DFT results

bixbyite yttrium oxide, Zr–Zr complex (ZrY–ZrY), charge -1, spin 1/2, on the Y site with 6 O at a mean 2.28 Å and the Y site with 6 O at a mean 2.28 Å, about C1 symmetry, nucleus: O with 1 Zr at 2.17 Å and 3 Y at 2.26 to 2.31 Å, 2.17 Å from the atom with the most spin / r²SCAN on HSE06 geometries / ¹⁷O CQ: -1.08 MHz / net unpaired spin inside the atomic Voronoi polyhedron: 0.056 electrons
Al(N(CH3)2)2(iPr-amd) adsorbed on Al-terminated NiAl(100), iPr-amd: N,N'-diisopropylacetamidinate / rev-vdW-DF2 / ΔZPE_ads: 0.02 eV / work function change upon adsorption at one adsorbate per 1.49 nm²: -0.77 eV / highest harmonic vibrational frequency of the adsorbate: 3099 cm-1
rutile TiO2 with 1 Zn for Ti and 2 Ta for Ti in 16 formula units, lowest arrangement found, stress-free, space group Cm, the ideal rutile cell's axes a ≤ b / DFT-LDA (remark: not checked against measurements; the rutile cell can't hold a distortion that may lower it; functionals disagree on how polar it is; the cell is polar, so this may be a frozen ferroelectric's response; undoped rutile TiO2 comes out much too soft; includes local shifts around the defects) / ionic dipole moment per unit volume from formal charges: 1.5 μC/cm2
H_i in the interfacial region of HfO2 on Ge(001), 5.3 Å into the Ge from interface 2, the lower (001) face of Ge against HfO2, bonded to 2 Ge at charge +1, bonded to 1 Ge at charge -1, Fermi level at the VBM of Ge, against H2 molecules / HSE (remark: one site in one model; its depth differs with its charge; not checked against measurements) / formation energy for a defect charge of +1: 1.05 eV